{"formula": "hydroxylated wurtzite ZnO(0001) surface with 5.6 OH per nm² in bridge sites", "case": "C atom (in C2H5Zn; bonded to 3 H and C) of reacted ZnEt2 (split into C2H5Zn (on O) and C2H5 (on Zn)), surface coverage 0.92 nm⁻²", "xc": "PBEsol ΔSCF on r2SCAN+rVV10 geometries", "remark": "its lab check passed, but had no case like this; the slab has an unscreened polarization field; the slab's own field lowers the top's lines by roughly 0.2 eV against the substrate's; other products may be lower", "core-level C 1s binding energy (from the vacuum level of the adsorbate-free surface, calibrated to one measured line) [eV]": 288.18}
{"formula": "amine-functionalized monoclinic HfO₂(001) bearing 3.8 bridging NH₂ and 3.8 bridging OH groups per square nanometer", "case": "C atom (in C7H5CoO2; bonded to O and Co, and to N of the surface) of reacted CoCp(CO)2 (turned into C7H7CoNO2 (with NH2 from the slab, on Hf)), surface coverage 0.95 nm⁻²", "xc": "HSE06 ΔSCF on r2SCAN+rVV10 geometries", "remark": "its lab check passed, but had no case like this; the surface is metastable, as it has a lower form; other products may be lower; less sure, as electrons probably drifted into a level that the hole pulls down", "core-level C 1s binding energy (from the vacuum level of the adsorbate-free surface, calibrated to one measured line) [eV]": 291.77}
{"formula": "bare, unpassivated (001) surface of the C54 polymorph of TiSi₂", "case": "C atom (in C9H24N3Ti; bonded to 3 H and N; C-N 1.44 Å) of reacted Ti(NEtMe)4 (split into C9H24N3Ti (on Si and Ti) and C3H8N (on Ti)), surface coverage 0.64 nm⁻²", "xc": "r2SCAN ΔSCF on r2SCAN+rVV10 geometries", "remark": "its lab check passed, but had no case like this; the thin slab distorts; the surface is metastable, as it has a lower form; other products may be lower", "core-level C 1s binding energy (from the Fermi level, calibrated to one measured line) [eV]": 285.79}
{"formula": "(0001) surface of β-Si₃N₄ with NH₂ and NH coverages of 6.0 and 6.0 nm⁻²", "case": "C atom (in a molecule with no bond to the surface; bonded to 3 H and C; one of 6 alike) of intact adsorbed Mo(NtBu)2(NMe2)2, surface coverage 0.67 nm⁻²", "xc": "PBEsol ΔSCF on r2SCAN+rVV10 geometries", "remark": "its lab check passed, but had no case like this", "core-level C 1s binding energy (from the vacuum level of the adsorbate-free surface, calibrated to one measured line) [eV]": 289.45}
{"formula": "hydroxylated anatase TiO2(001), with 4.7 terminal OH per nm²", "case": "C atom (bonded to 3 H and Ga; one of 3 alike) of intact adsorbed GaMe3, coverage 0.78 per nm²", "xc": "HSE06 ΔSCF on r2SCAN+rVV10 geometries", "remark": "its lab check passed, but had no case like this; the real surface's full reconstruction is left out", "core-level C 1s binding energy (from the vacuum level of the adsorbate-free surface, calibrated to one measured line) [eV]": 288.54}
{"formula": "bare GaAs(110) surface", "case": "C atom (in C6H14N; bonded to 3 H and C; one of 4 alike) of the adsorbed product of the step SiH3(NiPr2) → SiH3* + NiPr2*, surface coverage 0.74 nm⁻²", "xc": "HSE06 ΔSCF on r2SCAN+rVV10 geometries", "remark": "its lab check passed, but had no case like this; the product may have lower forms", "core-level C 1s binding energy (from the vacuum level of the adsorbate-free surface, calibrated to one measured line) [eV]": 288.95}
{"formula": "hydroxylated α-Al2O3(0001), with 15.3 bridging OH per nm²", "case": "C atom (in a molecule with no bond to the surface; bonded to 2 H, N and C) of intact adsorbed BuNH2, coverage 0.73 per nm²", "xc": "PBEsol ΔSCF on r2SCAN+rVV10 geometries", "core-level C 1s binding energy (from the vacuum level of the adsorbate-free surface, calibrated to one measured line) [eV]": 290.37}
{"formula": "amorphous SiO₂ slab with 2.1 –OSiMe3/nm² and 2.1 OH/nm² on its surface", "case": "C atom (in C11H20O2; bonded to 4 C; one of 2 alike) of reacted 2,2,6,6-tetramethyl-3,5-heptanedione (enol) (turned into C12H23O2 (with CH3 from the slab, on Si)), surface coverage 0.69 nm⁻²", "xc": "r2SCAN ΔSCF on r2SCAN+rVV10 geometries", "remark": "its lab check passed, but had no case like this; one small patch, and a learned potential made the glass; the surface is metastable, as it has a lower form; other products may be lower", "core-level C 1s binding energy (from the vacuum level of the adsorbate-free surface, calibrated to one measured line) [eV]": 289.54}
{"formula": "bare GaN(101̄0) surface", "case": "C atom (bonded to 3 H and C; one of 2 alike) of intact adsorbed iPrOH, surface coverage 1.01 nm⁻²", "xc": "r2SCAN ΔSCF on r2SCAN+rVV10 geometries", "remark": "its lab check passed, but had no case like this; at best metastable, as a reacted form is lower", "core-level C 1s binding energy (from the vacuum level of the adsorbate-free surface, calibrated to one measured line) [eV]": 290.00}
{"formula": "hydroxylated β-Ga2O3(010), with 5.8 terminal OH and 5.8 bridging OH per nm²", "case": "C atom (in C2H6Al; bonded to 3 H and Al; C-Al 2.00 Å) of the adsorbed product of the step O-H* + AlMe3 → O-AlMe2* + CH4, coverage 0.73 per nm²", "xc": "HSE06 ΔSCF on r2SCAN+rVV10 geometries", "remark": "its lab check passed, but had no case like this; the product may have lower forms", "core-level C 1s binding energy (from the vacuum level of the adsorbate-free surface, calibrated to one measured line) [eV]": 287.70}
{"formula": "clean Cu(100)", "case": "C atom (in C5H5; bonded to H and 2 C, and to 2 Cu of the surface) of reacted MgCp2 (split into C5H5Mg (on Cu) and C5H5 (on Cu)), surface coverage 0.99 nm⁻²", "xc": "RPBE ΔSCF on r2SCAN+rVV10 geometries", "remark": "its lab check passed, but had no case like this; other products may be lower", "core-level C 1s binding energy (from the Fermi level, calibrated to one measured line) [eV]": 284.28}
{"formula": "clean W(110)", "case": "C atom (in C2H6Ga; bonded to 3 H and Ga) of the adsorbed product of the step GaMe3 → GaMe2* + Me*, surface coverage 0.88 nm⁻²", "xc": "RPBE ΔSCF on r2SCAN+rVV10 geometries", "remark": "its lab check passed, but had no case like this; the product may have lower forms", "core-level C 1s binding energy (from the Fermi level, calibrated to one measured line) [eV]": 283.52}
{"formula": "clean Al(111)", "case": "C atom (bonded to 2 O, and to Al of the surface) of intact adsorbed CO2, surface coverage 0.91 nm⁻²", "xc": "PBEsol ΔSCF on r2SCAN+rVV10 geometries", "remark": "its lab check passed, but had no case like this; at best metastable, as a reacted form is lower", "core-level C 1s binding energy (from the Fermi level, calibrated to one measured line) [eV]": 286.01}
{"formula": "pristine p(2×2)-reconstructed Ge(100) with buckled dimers", "case": "C atom (bonded to H, N and 2 C; one of 2 alike) of intact adsorbed SiH3(NiPr2), surface coverage 0.78 nm⁻²", "xc": "PBEsol ΔSCF on r2SCAN+rVV10 geometries", "remark": "its lab check passed, but had no case like this", "core-level C 1s binding energy (from the vacuum level of the adsorbate-free surface, calibrated to one measured line) [eV]": 291.01}
{"formula": "bare AlN(10-10)", "case": "C atom (bonded to O and W; C-O 1.21 Å, C-W 1.95 Å; one of 2 alike) of intact adsorbed W(CO)6, coverage 1.08 per nm²", "xc": "PBEsol ΔSCF on r2SCAN+rVV10 geometries", "remark": "its lab check passed, but had no case like this; at best metastable, as a reacted form is lower; a bond of the surface opens; less sure, as electrons probably drifted into a level that the hole pulls down", "core-level C 1s binding energy (from the vacuum level of the adsorbate-free surface, calibrated to one measured line) [eV]": 290.71}
{"formula": "clean Ir(111)", "case": "C atom (bonded to O and 2 C, and to Ir of the surface; C-O 1.44 Å, C-C 1.50 to 1.51 Å, C-surface Ir 2.18 Å; one of 2 alike) of intact adsorbed Ir(acac)3, surface coverage 0.63 nm⁻²", "xc": "RPBE ΔSCF on r2SCAN+rVV10 geometries", "remark": "its lab check passed, but had no case like this", "core-level C 1s binding energy (from the Fermi level, calibrated to one measured line) [eV]": 285.16}
{"formula": "diamond(111):H with one H bonded to every top-layer C", "case": "C atom (in C2H5Zn; bonded to 3 H and C) of the adsorbed product of the step C-H* + ZnEt2 → C-ZnEt* + C2H6, surface coverage 1.14 nm⁻²", "xc": "r2SCAN ΔSCF on r2SCAN+rVV10 geometries", "remark": "its lab check passed, but had no case like this; the product may have lower forms", "core-level C 1s binding energy (from the vacuum level of the adsorbate-free surface, calibrated to one measured line) [eV]": 289.04, "core-level C 1s binding-energy shift (relative to the substrate's own line) [eV]": 0.84, "initial-state part of the C 1s shift (relative to the substrate's own line) [eV]": -0.51, "final-state (screening) part of the C 1s shift (relative to the substrate's own line) [eV]": 1.35}
{"formula": "clean Mo(110)", "case": "C atom (bonded to 2 H, N and C; one of 4 alike) of intact adsorbed SiH2(NEt2)2, surface coverage 0.65 nm⁻²", "xc": "PBEsol ΔSCF on r2SCAN+rVV10 geometries", "remark": "its lab check passed, but had no case like this; at best metastable, as a reacted form is lower", "core-level C 1s binding energy (from the Fermi level, calibrated to one measured line) [eV]": 285.70}
{"formula": "bare In0.5Ga0.5As(110)", "case": "C atom (bonded to 3 F and C; one of 2 alike) of intact adsorbed hexafluoroacetylacetone (enol), coverage 0.69 per nm²", "xc": "PBEsol ΔSCF on r2SCAN+rVV10 geometries", "remark": "its lab check passed, but had no case like this; the alloy is an ordered stand-in; less sure, as electrons probably drifted into a level that the hole pulls down", "core-level C 1s binding energy (from the vacuum level of the adsorbate-free surface, calibrated to one measured line) [eV]": 296.42}
{"formula": "clean Pd(111)", "case": "C atom (in CO; bonded to O, and to 3 Pd of the surface) of reacted W(CO)6 (split into C5O5W (on Pd) and CO (on Pd)), surface coverage 0.95 nm⁻²", "xc": "r2SCAN ΔSCF on r2SCAN+rVV10 geometries", "remark": "its lab check passed, but had no case like this; other products may be lower", "core-level C 1s binding energy (from the Fermi level, calibrated to one measured line) [eV]": 285.54}
{"formula": "bare Pt(111)", "case": "C atom (in C6H18N3Si; bonded to 3 H and N; C-N 1.48 Å; one of 5 alike) of reacted SiH(NMe2)3 (split into C6H18N3Si (on Pt) and H (on Pt)), coverage 0.94 per nm²", "xc": "PBEsol ΔSCF on r2SCAN+rVV10 geometries", "remark": "its lab check passed, but had no case like this; other products may be lower", "core-level C 1s binding energy (from the Fermi level, calibrated to one measured line) [eV]": 285.30}
{"formula": "hydroxylated monoclinic ZrO2(001), with 7.5 bridging OH per nm²", "case": "C atom (in C9H17N2Zr; bonded to H, 2 C and Zr; one of 5 alike) of the adsorbed product of the step O-H* + ZrCp(NMe2)3 → O-Zr(C5H5)(NMe2)2* + HNMe2, coverage 0.93 per nm²", "xc": "PBEsol ΔSCF on r2SCAN+rVV10 geometries", "remark": "its lab check passed, but had no case like this; the product may have lower forms", "core-level C 1s binding energy (from the vacuum level of the adsorbate-free surface, calibrated to one measured line) [eV]": 289.54}
{"formula": "Si(100)-(2×1), with one OH and one H on each dimer, and every OH on the same side of the row", "case": "C atom (bonded to 3 H and B; one of 3 alike) of intact adsorbed BMe3, coverage 0.85 per nm²", "xc": "r2SCAN ΔSCF on r2SCAN+rVV10 geometries", "remark": "its lab check passed, but had no case like this; the surface is metastable, as it has a lower form", "core-level C 1s binding energy (from the vacuum level of the adsorbate-free surface, calibrated to one measured line) [eV]": 287.55}
{"formula": "bare 4H-SiC(112̄0)", "case": "C atom (bonded to H and 2 C, and to Si of the surface) of intact adsorbed pyridine, surface coverage 0.93 nm⁻²", "xc": "HSE06 ΔSCF on r2SCAN+rVV10 geometries", "core-level C 1s binding energy (from the vacuum level of the adsorbate-free surface, calibrated to one measured line) [eV]": 289.22, "core-level C 1s binding-energy shift (relative to the substrate's own line) [eV]": 1.32}
{"formula": "a-InGaZnO₄ functionalized with OH at 6.9 groups/nm²", "case": "C atom (in C2H5Al; bonded to 2 H, C and Al) of the adsorbed product of the step O-H* + O-AlEt2* → (O)2AlEt* + C2H6 (earlier: AlEt3 monomer binds at O-H and loses Et as C2H6), surface coverage 0.86 nm⁻²", "xc": "PBEsol ΔSCF on r2SCAN+rVV10 geometries", "remark": "its lab check passed, but had no case like this; one small patch, and a learned potential made the glass; the surface is metastable, as it has a lower form; the product may have lower forms", "core-level C 1s binding energy (from the vacuum level of the adsorbate-free surface, calibrated to one measured line) [eV]": 287.86}
{"formula": "bare MgO(100) surface", "case": "C atom (bonded to H, 2 C and Co; one of 5 alike) of intact adsorbed CoCp(CO)2, surface coverage 0.71 nm⁻²", "xc": "PBEsol ΔSCF on r2SCAN+rVV10 geometries", "remark": "its lab check passed, but had no case like this; less sure, as electrons probably drifted into a level that the hole pulls down", "core-level C 1s binding energy (from the vacuum level of the adsorbate-free surface, calibrated to one measured line) [eV]": 290.58}
{"formula": "bare cubic TaN(100), distorted", "case": "C atom (bonded to O and W, and to 2 Ta of the surface; one of 2 alike) of intact adsorbed W(CO)6, coverage 0.65 per nm²", "xc": "PBEsol ΔSCF on r2SCAN+rVV10 geometries", "remark": "its lab check passed, but had no case like this; the thin slab distorts; the surface is metastable, as it has a lower form; a lower magnetic state wasn't used; the slab is probably too thin, so it may be 0.4 eV off", "core-level C 1s binding energy (from the Fermi level, calibrated to one measured line) [eV]": 284.68}
{"formula": "clean Ta(110)", "case": "C atom (in C3H7O; bonded to H, O and 2 C) of reacted iPrOH (split into C3H7O (on Ta) and H (on Ta)), surface coverage 0.81 nm⁻²", "xc": "RPBE ΔSCF on r2SCAN+rVV10 geometries", "remark": "other products may be lower", "core-level C 1s binding energy (from the Fermi level, calibrated to one measured line) [eV]": 286.37}
{"formula": "(0001) surface of ruthenium with every fcc hollow occupied by one hydrogen atom", "case": "C atom (in C8H21HfO4; bonded to 2 H, O and C; C-O 1.41 Å, C-C 1.52 Å; one of 3 alike) of reacted Hf(OEt)4 (turned into C8H21HfO4 (with H from the slab, on Ru)), surface coverage 0.63 nm⁻²", "xc": "RPBE ΔSCF on r2SCAN+rVV10 geometries", "remark": "its lab check passed, but had no case like this; other products may be lower", "core-level C 1s binding energy (from the Fermi level, calibrated to one measured line) [eV]": 286.01}